crystal, space group, theory, shear modulus (Hill average) [GPa], Young's modulus (Hill average) [GPa], elastic constant C11 [GPa], elastic constant C12 [GPa], elastic constant C13 [GPa], elastic constant C33 [GPa]
Al1 Mn8 Nb1 Zr2, P3m1, SevenNet-0 (machine-learned potential), 29.03, 82.40, 212.5, 150.3, 145.3, 223.2